- MnNaKO$_2$ (Cccm, No. 66): PBE+U magnetic moment 0.00 μ_B/atom